At the r2SCAN level, GdSeF [P4/nmm] shows a mean Gd spin magnetic moment including the spin polarization it induces of 7 μB.

At the r2SCAN level, the 121Sb Mössbauer parameters of tetragonal NaSbCl2F4 [P4_2/m, no. 84] shows a Sb IS vs. InSb of 8.06 mm/s, a quadrupolar coupling constant at the Sb nucleus of 3.09 mm/s, a Sb-site Vzz of -7.06 ×10²¹ V/m² and an asymmetry parameter of the electric field gradient at Sb of 0.12.

According to r2SCAN, rhombohedral Y4Ag2InAl [R-3m, no. 166] has an imaginary dielectric function ε2 (interband only) at 0.5 eV of 50, an imaginary dielectric function ε2 (interband only) at 0.75 eV of 37, an imaginary dielectric function ε2 (interband only) at 1 eV of 18, an imaginary dielectric function ε2 (interband only) at 1.25 eV of 25, an imaginary dielectric function ε2 (interband only) at 1.5 eV of 22 and an imaginary dielectric function ε2 (interband only) at 2 eV of 14.

According to r2SCAN, hexagonal Ba2Mg6Au3 [P-62m, no. 189] has a N(EF) with SOC of 0.52 per eV per atom.